DFT results

crystal & space group & method & result \\
\hline
HfBi₁₀EuGe₁₂Te₃₆ & C2, No. 5 & HSE06 hybrid DFT & calculated VBM–CBM gap 1.06 eV \\
Y2V2Si3O12 & I-42d & r2SCAN+U+rVV10 & compression modulus 157 GPa \\